β-KBiS$_{2}$ | GGA-PBEsol | G$_{Hill}$: 24.57 GPa | VRH Young's modulus: 61.70 GPa | second-order elastic constant C$_{11}$: 81.06 GPa | second-order elastic constant C$_{12}$: 22.76 GPa | second-order elastic constant C$_{13}$: 26.79 GPa
ScAl2In (P4/mmm) | GGA-PBEsol | compression modulus: 84 GPa
InF$_{3}$ (R$\bar{3}$c, no. 167) | PET-OMAD-S (machine-learned potential) | second-order elastic constant C$_{44}$: 33.84 GPa | ν (Hill average): 0.095 | aggregate compressional wave velocity V$_{P}$: 3.116 km s⁻¹ | isotropic aggregate V$_{S}$: 2.084 km s⁻¹ | Debye temperature derived from elastic moduli: 273.0 K
BeZnSeTe (R3m) | GGA-PBEsol | compression modulus: 63 GPa